DFT results

Task: estimate the revTPSS result for MgCu2GeTe2Se2 [Fmm2] (remark: doubtful: it includes the strain energy of another functional's geometry).
Answer: ΔH_mix relative to MgCu2GeSe4 (I-42m) and MgCu2GeTe4 (I-42m) 14.83 meV per atom